Simulation summary

We ran r²SCAN+rVV10 on C2H3KS3 (P21/c) and found that its exfoliation energy is 15.3 meV/Å², its exfoliation energy is 35 meV/atom, its layer ionisation energy is 5.01 eV and its layer electron affinity is 2.38 eV.
We ran r2SCAN on a neutral missing O atom (VO) in ordered Mg$_{0.2}$Cd$_{0.8}$O (#82) (site 2c at 0 0.5 0.25, O-rich) and found that its unrelaxed formation energy is 2.57 eV and its change of net moment is 0.0 μB.
When a Cu antisite on the Pd site (CuPd) in PdCuBiSe$_{3}$ (#19) is calculated with r²SCAN with HSE06 band edges (remark: further charges may be stable), the transition level above valence band (0/-1) is 0.90 eV and the transition level below conduction band (0/-1) is 0.10 eV.
We ran r²SCAN+rVV10 with HSE06 band edges on I on the Te site (ITe) in Sc$_{2}$Te$_{3}$ (#70) (site 32h at 0.12 0.37 0.54) and found that its transition level above valence band (+1/0) is 0.59 eV and its transition level below conduction band (+1/0) is 0.01 eV.
When the (10-10) surface of Ca9Bi3N2 (P-3m1) (ending in 2 Ca over CaBiN, 2 Ca and CaBiN) is calculated with r²SCAN+rVV10, the work function is 3.03 eV.
We ran DD-RSH-CAM on Li on the Sr site (LiSr) in double perovskite NbInSr$_{2}$O$_{6}$ (#14) and found that its transition level above valence band (+1/-1) is 1.84 eV and its transition level below conduction band (+1/-1) is 4.69 eV.
We ran r²SCAN with HSE06 band edges on Mg on Y's site in rock-salt YN (Fm-3m) and found that its transition level above valence band (0/-1) is 0.00 eV and its transition level below conduction band (0/-1) is 1.10 eV.
When a (01$\bar{1}$1)-oriented V$_{5}$Ba$_{5}$O$_{14}$ surface (#164) (outermost layer Ba, subsurface Ba and O, from the bulk band edges) is calculated with HSE06, the electron affinity is 0.79 eV.
When chalcopyrite FeCuS$_{2}$ is calculated with r2SCAN, the net magnetic moment is 0.00 μB per atom.
When a Ca antisite on the Na site (CaNa) in pectolite (NaCa$_{2}$Si$_{3}$O$_{9}$H) (in the growth that favours it most) is calculated with r²SCAN with HSE06 band edges, the formation energy with Fermi level at valence band top (charge +1) is -2.50 eV.
We ran HSE06 on the Hf-vacancy pair (HfAl–VAl) in rhombohedral AlLaO$_{3}$ (#167) and found that its binding energy (positive if they attract) (Hf_Al(+1) + v_Al(-3) → Hf_Al–v_Al(-2)) is 0.16 eV.
When a (001)-oriented RhBaGe$_{3}$ surface (#107) (outermost layer a half-occupied layer of Ba, subsurface Rh) is calculated with r2SCAN, the work function is 1.82 eV.
When a neutral O vacancy in Li3TaO4 (P2/c) (site 4g at 0.43 0.39 0.57, O-rich) is calculated with r2SCAN, the unrelaxed formation energy is 6.74 eV and the change of net moment is 0.0 μB.
We ran HSE06 on interstitial S in PtS (P42/m) and found that its transition level above valence band (+1/0) is 0.66 eV and its transition level below conduction band (+1/0) is 0.59 eV.
We ran r²SCAN+rVV10 with HSE06 band edges on a missing Te atom (VTe) in monoclinic GaTe (#12) (site 4i at 0.34 0 0.32) and found that its zero phonon line (electron capture at charge 0) is 0.91 eV, its relaxation energy (electron capture at charge 0) is 0.25 eV, its mean phonon energy (electron capture at charge 0) is 15 meV, its lower bound on the Huang Rhys factor (electron capture at charge 0) is 16.5, its classical barrier to nonradiative capture (electron capture at charge 0) is 0.42 eV and its emission peak if radiative (electron capture at charge 0) is 0.65 eV.
We ran r2SCAN on a (101)-oriented RhRuBaGe$_{2}$ surface (#119) (outermost layer Ge, subsurface Rh and, on the other side, outermost layer Ge, subsurface Ru) and found that its mean surface energy is 1.37 J/m² and its mean tensile surface stress averaged over directions is 0.2 N/m.
We ran r2SCAN on a (010)-oriented SnPdBa surface (#14) (outermost layer BaSn, subsurface Pd) and found that its work function is 3.00 eV.
We ran r2SCAN on a statistically disordered mixed crystal of Ca$_{4}$Ir$_{0.25}$Pd$_{0.75}$O$_{6}$ (#167) and found that its mean sizes of spin moments in atomic spheres (Ir) is 0.46 μB.
When the Be-vacancy pair (BeGa–VO) in β-Ga$_{2}$O$_{3}$ is calculated with HSE06, the metastable transition level above valence band (+1/0) is 4.17 eV, the metastable transition level below conduction band (+1/0) is 0.01 eV, the metastable transition level above valence band (0/-1) is 2.96 eV and the metastable transition level below conduction band (0/-1) is 1.23 eV.
We ran r²SCAN+rVV10 with HSE06 band edges on Te vacancy in BaP4Te2 (Pnma) (site 4c at 0.44 0.25 0.44) and found that its transition level above valence band (+1/0) is 0.19 eV, its transition level below conduction band (+1/0) is 1.51 eV, its transition level above valence band (0/-2) is 1.35 eV and its transition level below conduction band (0/-2) is 0.35 eV.
When the (210) surface of Cd4BeSe5 (I-4) (ending in Se over Cd4BeSe3, from the bulk band edges) is calculated with r²SCAN+rVV10, the electron affinity is 4.56 eV.
We ran r²SCAN with HSE06 band edges on Mg on the Al site (MgAl) in Al$_{11}$O$_{15}$N (#1) (site 1a at 0.53 0.0 0.48, in the growth that favours it most) and found that its formation energy with Fermi level at valence band top (charge 0) is 2.48 eV and its formation energy with Fermi level at valence band top (charge -1) is 4.30 eV.
We ran DD-RSH-CAM on a missing H atom (VH) in C$_{12}$H$_{18}$Br$_{4}$ (#9) (site 4a at 0.39 0.4 0.06) (remark: further charges may be stable) and found that its transition level above valence band (+1/0) is 1.78 eV, its transition level below conduction band (+1/0) is 5.45 eV, its transition level above valence band (0/-1) is 4.14 eV and its transition level below conduction band (0/-1) is 3.09 eV.
We ran HSE06 on the (01-12) surface of Cs2KVF6 (R-3m) (ending in KVF4 over F, from the bulk band edges) and found that its ionization potential is 5.10 eV.